Simulation summary

tetragonal AgBrCl (space group I4/mmm) was studied in r2SCAN+rVV10, where its highest Γ-point phonon frequency without LO–TO splitting equals 283 1/cm, its phonon frequency ω of the strongest Raman-active mode with 150 < ω < 450 cm⁻¹ equals 283 1/cm, its Raman scattering efficiency of the strongest peak in the 150–450 cm⁻¹ range equals 7122.9 10⁻⁹ per cm and steradian, its Raman efficiency summed over all non-longitudinal modes between 150 and 450 cm⁻¹ equals 9740.7 10⁻⁹ per cm and steradian and its integrated intensity of the dominant Raman line in the 150 to 450 cm⁻¹ window normalised to the sum over all lines above 50 cm⁻¹ (LO lines excluded) equals 71 %.